According to r2SCAN meta-GGA, HfSiSe (space group P4/nmm) has a g(EF) of 0.17 per eV per atom.